First-principles data

| Crystal | Space group | System | Functional | Calculated band gap [eV] |
|---|---|---|---|---|
| Ga2LaO6Y | I-42m, No. 121 | - | r2SCAN | 4.2 |
| HfS2Se2Sn | Pm, No. 6 | +1.6% isotropic strain within the (100) plane | HSEsol | 0.0 |
| Bi3GaSe3Te3 | - | ultrathin sheet, in the Bi3SbSe3Te3 lattice | HSE06 | 1.1 |
| Cd3HgS6Zn2 | Cm, No. 8 | uniaxially strained by -1.2% along [100] | SCAN | 1.3 |
| HgSbO2 | R-3m | - | PBE | 0.0 |
| Hf2O8ScTa | I-4, No. 82 | - | LDA | 3.7 |
| PbNb2O6 | R3 | - | HSE06@PBE | 4.6 |
| Al2As5In3 | Cm, No. 8 | biaxially strained by +1.5% in the (001) plane, cell otherwise fixed | r2SCAN | 0.8 |